With BEEF-vdW on rescaled rev-vdW-DF2 geometries, we obtain for subsurface interstitial C under the Si-terminated C54-TiSi2(111) surface (axes a < b < c, 1.5 C atoms/nm², most stable site up to 2.15 Å deep) (remark: the same calculation in rev-vdW-DF2 missed its lab check on pure metals; the clean surface is partly reconstructed; a host atom moved far off its site; reference state: a host atom moved far off its site) an energy relative to the C adatom of 0.86 eV.